DFT results

gas-phase reaction Ru(C2H5)Cp(CO)2 + C6H5OH → Ru(OC6H5)(C2H5)(CO)2 + CpH, second reactant: a molecular model of a phenolic hydroxyl; surface modeled: an oxidised carbon mask, or a resist / ωB97M-V//ωB97X-D3(BJ) / Eckart transmission coefficient for the highest-energy transition state at 100 °C: 1 / Eckart transmission coefficient for the highest-energy transition state at 200 °C: 1 / Eckart transmission coefficient for the highest-energy transition state at 300 °C: 1 / Eckart transmission coefficient for the highest-energy transition state at 400 °C: 1
the gas-phase protolysis Mo(CH2CHCH2)Cp(CO)2 + HCl → MoCpCl(CO)2 + CH3CHCH2 / ωB97M-V//ωB97X-D3(BJ) / Eckart transmission coefficient for the highest-energy transition state at 100 °C: 1.2 / Eckart transmission coefficient for the highest-energy transition state at 200 °C: 1.1 / Eckart transmission coefficient for the highest-energy transition state at 300 °C: 1.1 / Eckart transmission coefficient for the highest-energy transition state at 400 °C: 1
gas-phase silylation Ru(CH3)Cp(CO)2 + SiH4 → Ru(SiH3)(CH3)(CO)2 + CpH / ωB97M-V//ωB97X-D3(BJ) / Eckart transmission coefficient for the highest-energy transition state at 100 °C: 1 / Eckart transmission coefficient for the highest-energy transition state at 200 °C: 1 / Eckart transmission coefficient for the highest-energy transition state at 300 °C: 1 / Eckart transmission coefficient for the highest-energy transition state at 400 °C: 1
gas-phase silyl group transfer between SiCl4 and SiH4 producing SiH3SiCl3 and HCl / ωB97M-V//ωB97X-D3(BJ) / Eckart transmission coefficient for the highest-energy transition state at 100 °C: 2 / Eckart transmission coefficient for the highest-energy transition state at 200 °C: 1.5 / Eckart transmission coefficient for the highest-energy transition state at 300 °C: 1.3 / Eckart transmission coefficient for the highest-energy transition state at 400 °C: 1.2
homogeneous gas reaction in which SiH(CH3)3 and SiH2Cl2 swap ligands to yield SiCl(CH3)3 and SiH3Cl / ωB97M-V//ωB97X-D3(BJ) / Eckart transmission coefficient for the highest-energy transition state at 100 °C: 1 / Eckart transmission coefficient for the highest-energy transition state at 200 °C: 1 / Eckart transmission coefficient for the highest-energy transition state at 300 °C: 1 / Eckart transmission coefficient for the highest-energy transition state at 400 °C: 1
gas-phase silyl group transfer between MoF6 and Si2H6 producing Mo(SiH3)F5 and SiH3F / ωB97M-V//ωB97X-D3(BJ) / Eckart transmission coefficient for the highest-energy transition state at 100 °C: 1 / Eckart transmission coefficient for the highest-energy transition state at 200 °C: 1 / Eckart transmission coefficient for the highest-energy transition state at 300 °C: 1 / Eckart transmission coefficient for the highest-energy transition state at 400 °C: 1
homogeneous gas reaction in which RhCl(PF3)2 and SiH2Cl2 swap ligands to yield RhH(PF3)2 and SiHCl3 / ωB97M-V//ωB97X-D3(BJ) / Eckart transmission coefficient for the highest-energy transition state at 100 °C: 1 / Eckart transmission coefficient for the highest-energy transition state at 200 °C: 1 / Eckart transmission coefficient for the highest-energy transition state at 300 °C: 1 / Eckart transmission coefficient for the highest-energy transition state at 400 °C: 1
gas-phase oxidative addition MoCp(CO)(NO) + NH3 → MoH(NH2)Cp(CO)(NO) / ωB97M-V//ωB97X-D3(BJ) (ωB97X-V for some structures) / Eckart transmission coefficient for the highest-energy transition state at 100 °C: 2.1 / Eckart transmission coefficient for the highest-energy transition state at 200 °C: 1.6 / Eckart transmission coefficient for the highest-energy transition state at 300 °C: 1.4 / Eckart transmission coefficient for the highest-energy transition state at 400 °C: 1.3
the gas-phase ligand exchange MoOCl4 + SiH2I2 → MoOCl3I + SiH2ClI / ωB97M-V//ωB97X-D3(BJ) / Eckart transmission coefficient for the highest-energy transition state at 100 °C: 1 / Eckart transmission coefficient for the highest-energy transition state at 200 °C: 1 / Eckart transmission coefficient for the highest-energy transition state at 300 °C: 1 / Eckart transmission coefficient for the highest-energy transition state at 400 °C: 1
gas-phase reaction CH3CH2OH + SiCl(OSiH3)3 → HCl + Si(OSiH3)3(OCH2CH3), second reactant: a molecular model of a chloride; surface modeled: silica / ωB97M-V//ωB97X-D3(BJ) / Eckart transmission coefficient for the highest-energy transition state at 100 °C: 1 / Eckart transmission coefficient for the highest-energy transition state at 200 °C: 1 / Eckart transmission coefficient for the highest-energy transition state at 300 °C: 1 / Eckart transmission coefficient for the highest-energy transition state at 400 °C: 1
gas-phase reaction HfCl4 + C6H5OH → Hf(OC6H5)Cl3 + HCl, second reactant: a molecular model of a phenolic hydroxyl; surface modeled: an oxidised carbon mask, or a resist / ωB97M-V//ωB97X-D3(BJ) / Eckart transmission coefficient for the highest-energy transition state at 100 °C: 1.2 / Eckart transmission coefficient for the highest-energy transition state at 200 °C: 1.1 / Eckart transmission coefficient for the highest-energy transition state at 300 °C: 1.1 / Eckart transmission coefficient for the highest-energy transition state at 400 °C: 1.1
the gas-phase reaction HfCp2Cl2 + B(OH)(OSiH3)2 → Hf(OB(OSiH3)2)Cp2Cl + HCl, second reactant: a molecular model of boron's hydroxyl; surface modeled: silica / ωB97M-V//ωB97X-D3(BJ) / Eckart transmission coefficient for the highest-energy transition state at 100 °C: 1 / Eckart transmission coefficient for the highest-energy transition state at 200 °C: 1 / Eckart transmission coefficient for the highest-energy transition state at 300 °C: 1 / Eckart transmission coefficient for the highest-energy transition state at 400 °C: 1
the gas-phase protolysis Rh(CH2CHCH2)(CO)2 + HCOOH → Rh(HCOO)(CO)2 + CH3CHCH2 / ωB97M-V//ωB97X-D3(BJ) / Eckart transmission coefficient for the highest-energy transition state at 100 °C: 5.1 / Eckart transmission coefficient for the highest-energy transition state at 200 °C: 2.6 / Eckart transmission coefficient for the highest-energy transition state at 300 °C: 1.9 / Eckart transmission coefficient for the highest-energy transition state at 400 °C: 1.6
gas-phase reaction HfI4 + SiH(OSiH3)3 → HfHI3 + SiI(OSiH3)3, second reactant: a molecular model of a hydride; surface modeled: silica / ωB97M-V//ωB97X-D3(BJ) (remark: another of the model's groups binds in the highest saddle, which may lie too low) / Eckart transmission coefficient for the highest-energy transition state at 100 °C: 1 / Eckart transmission coefficient for the highest-energy transition state at 200 °C: 1 / Eckart transmission coefficient for the highest-energy transition state at 300 °C: 1 / Eckart transmission coefficient for the highest-energy transition state at 400 °C: 1
bimolecular oxidative-addition reaction between RhCl3(g) and SiH4(g) producing RhH(SiH3)Cl3(g) / ωB97M-V//ωB97X-D3(BJ) / Eckart transmission coefficient for the highest-energy transition state at 100 °C: 1 / Eckart transmission coefficient for the highest-energy transition state at 200 °C: 1 / Eckart transmission coefficient for the highest-energy transition state at 300 °C: 1 / Eckart transmission coefficient for the highest-energy transition state at 400 °C: 1
gas-phase reaction WF6 + Si(OH)2(OSiH3)2 → W(OSi(OH)(OSiH3)2)F5 + HF, second reactant: a molecular model of a geminal silanol; surface modeled: silica / ωB97M-V//ωB97X-D3(BJ) / Eckart transmission coefficient for the highest-energy transition state at 100 °C: 1.1 / Eckart transmission coefficient for the highest-energy transition state at 200 °C: 1.1 / Eckart transmission coefficient for the highest-energy transition state at 300 °C: 1 / Eckart transmission coefficient for the highest-energy transition state at 400 °C: 1
Zn(CH2)(CH3) + CH4 abstraction channel of the gas-phase Zn(CH3)2 + CH3 reaction / ωB97M-V//ωB97X-D3(BJ) / Eckart transmission coefficient for the highest-energy transition state at 100 °C: 11 / Eckart transmission coefficient for the highest-energy transition state at 200 °C: 3.9 / Eckart transmission coefficient for the highest-energy transition state at 300 °C: 2.4 / Eckart transmission coefficient for the highest-energy transition state at 400 °C: 1.9
gas-phase abstraction Ir(MeCp)(chd) + NH2 → Ir(cyclo[C(CH2)CHCHCHCH])(chd) + NH3, chd: 1,3-cyclohexadiene / ωB97M-V//ωB97X-D3(BJ) / Eckart transmission coefficient for the highest-energy transition state at 100 °C: 8.6 / Eckart transmission coefficient for the highest-energy transition state at 200 °C: 3.7 / Eckart transmission coefficient for the highest-energy transition state at 300 °C: 2.4 / Eckart transmission coefficient for the highest-energy transition state at 400 °C: 1.9
gas-phase reaction HfCp2Cl2 + Si(NH2)3 → HfCp2Cl + SiCl(NH2)3, second reactant: a molecular model of a K centre, which is a threefold Si with an unpaired electron; surface modeled: silicon nitride / ωB97M-V//ωB97X-D3(BJ) / Eckart transmission coefficient for the highest-energy transition state at 100 °C: 1.1 / Eckart transmission coefficient for the highest-energy transition state at 200 °C: 1.1 / Eckart transmission coefficient for the highest-energy transition state at 300 °C: 1 / Eckart transmission coefficient for the highest-energy transition state at 400 °C: 1
gas-phase silyl group transfer between HfF4 and SiH2Cl2 producing Hf(SiHCl2)F3 and HF / ωB97M-V//ωB97X-D3(BJ) / Eckart transmission coefficient for the highest-energy transition state at 100 °C: 1 / Eckart transmission coefficient for the highest-energy transition state at 200 °C: 1 / Eckart transmission coefficient for the highest-energy transition state at 300 °C: 1 / Eckart transmission coefficient for the highest-energy transition state at 400 °C: 1
gas-phase reaction SiCl(CH3)3 + Si(OH)3(Si(OH)3) → Si(CH3)3(Si(OH)3) + SiCl(OH)3, second reactant: a molecular model of an oxygen vacancy, which is an Si-Si bond; surface modeled: silica / ωB97M-V//ωB97X-D3(BJ) (remark: another of the model's groups binds in the highest saddle, which may lie too low) / Eckart transmission coefficient for the highest-energy transition state at 100 °C: 1 / Eckart transmission coefficient for the highest-energy transition state at 200 °C: 1 / Eckart transmission coefficient for the highest-energy transition state at 300 °C: 1 / Eckart transmission coefficient for the highest-energy transition state at 400 °C: 1
reaction of Al(C2H5)3 with HI to form Al(C2H5)2I and C2H6 in the gas phase / ωB97M-V//ωB97X-D3(BJ) / Eckart transmission coefficient for the highest-energy transition state at 100 °C: 0.89 / Eckart transmission coefficient for the highest-energy transition state at 200 °C: 0.90 / Eckart transmission coefficient for the highest-energy transition state at 300 °C: 0.91 / Eckart transmission coefficient for the highest-energy transition state at 400 °C: 0.92
reaction of SiH2I2 with HCOOH to form SiH2IOCHO and HI in the gas phase / ωB97M-V//ωB97X-D3(BJ) / Eckart transmission coefficient for the highest-energy transition state at 100 °C: 1 / Eckart transmission coefficient for the highest-energy transition state at 200 °C: 1 / Eckart transmission coefficient for the highest-energy transition state at 300 °C: 1 / Eckart transmission coefficient for the highest-energy transition state at 400 °C: 1
homogeneous gas reaction in which SiHCl3 and AlI3 swap ligands to yield SiCl3I and AlHI2 / ωB97M-V//ωB97X-D3(BJ) / Eckart transmission coefficient for the highest-energy transition state at 100 °C: 1 / Eckart transmission coefficient for the highest-energy transition state at 200 °C: 1 / Eckart transmission coefficient for the highest-energy transition state at 300 °C: 1 / Eckart transmission coefficient for the highest-energy transition state at 400 °C: 1